{"compound": "Ga₂SeS", "space_group": "P6₃mc, #186", "system": "carriers: holes", "method": "PBEsol, with HSE06's band energies", "acoustic-phonon share of the inverse hole mobility 1/μh (nearest 5%) [%]": 10, "hole density-of-states effective mass (HSE06 bands) [m₀]": 0.82}
{"compound": "chalcopyrite lithium gallium telluride", "system": "carriers: holes", "method": "PBEsol, with HSE06's band energies", "acoustic-phonon share of the inverse hole mobility 1/μh (nearest 5%) [%]": 0.0, "hole density-of-states effective mass (HSE06 bands) [m₀]": 0.45}
{"compound": "LiBe₂AlTe₄", "space_group": "I-4, #82", "system": "carriers: holes", "method": "PBEsol, with HSE06's band energies", "acoustic-phonon share of the inverse hole mobility 1/μh (nearest 5%) [%]": 15, "hole density-of-states effective mass (HSE06 bands) [m₀]": 0.70}
{"compound": "HfSeS", "space_group": "P3m1, #156", "system": "carriers: holes", "method": "PBEsol, with HSE06's band energies", "acoustic-phonon share of the inverse hole mobility 1/μh (nearest 5%) [%]": 0.0, "hole density-of-states effective mass (HSE06 bands) [m₀]": 0.49}